First-principles data

According to PET-OMat-S (machine-learned potential), a neutral Te vacancy (site 3 of 3) in In3GaTe4 in Pmmm (32-atom cell, from the pure elements) has a formation energy of 1.2 eV.
At the SCAN+rVV10 level, a neutral Ga vacancy (site 2 of 4) in InGa4AlSb6 in Pm (24-atom cell, from the pure elements) (remark: doubtful: it includes the strain energy of another functional's geometry) shows a formation energy of 2.2 eV.